Simulation summary

tetragonal Au2RhY (I4/mmm), (100) face, film 6.0 angstroms in thickness; r2SCAN meta-GGA; E_surf 1.7 J/m^2